First-principles data

Compound  System  Method  Remark  Result
amorphous SiO2 slab bearing 4.1 OH per square nanometer of surface  band of the antisymmetric Si-C stretch of CH3 bonded to Si (mixed with the rock of CH3 bonded to Si; motion of the slab's own bonds; 2 modes per cell) at the reacting site after the step O-H* + SiMe3Cl → O-SiMe3* + HCl, 1.5 nm² supercell  r2SCAN+rVV10  such values missed their lab check in r2SCAN+rVV10; one small patch, and a learned potential made the glass; the product may have lower forms; less sure, as it couples to atoms that were held  harmonic wavenumber (intensity-weighted mean) 691 cm-1; harmonic wavenumber with D in place of H 560 cm-1
otherwise H-covered Si(110)  band of the bend of SiH bonded to Ge and two Si (2 modes per cell) beside the reacting site before the step AsH3(g) → AsH2* + H* (at two bonded surface atoms (bare Ge and bare Ge)), 1.3 nm² cell  DFT (PBEsol)  -  harmonic wavenumber (intensity-weighted mean) 578 cm-1
β-Si3N4(0001) with 6.0 NH2 and 6.0 NH per nm²  band of the rock of CH3 bonded to Si (the higher in wavenumber of 2 such; 2 modes per cell) at the reacting site after the step N-H* + SiMe2(NMe2)2 → N-SiMe2(NMe2)* + HNMe2, 1.5 nm² cell  DFT (PBEsol)  such values missed their lab check in r2SCAN+rVV10; the product may have lower forms  harmonic wavenumber (intensity-weighted mean) 816 cm-1
pristine Mo(110)  band of the C-H stretch of CH2 bonded to two Mo and O (the higher in wavenumber of 2 such; one mode per cell) at the reacting site after the step OMe* → H2C=O* + H* (earlier: OMe is adsorbed alone), 1.1 nm² supercell  r2SCAN+rVV10  such values missed their lab check in r2SCAN+rVV10; the product may have lower forms  harmonic wavenumber 3018 cm-1; anharmonic wavenumber (Morse estimate) 2882 cm-1; harmonic wavenumber with D in place of H 2218 cm-1